{"formula": "NbRuAl", "sg": "Cmcm, no. 63", "xc": "hybrid DFT (HSE06)", "mean atomic volume [Å^3/atom]": 15.6}
{"formula": "KAuH2", "sg": "Immm", "xc": "vdW-DF-cx", "formation energy [eV atom⁻¹]": -0.12}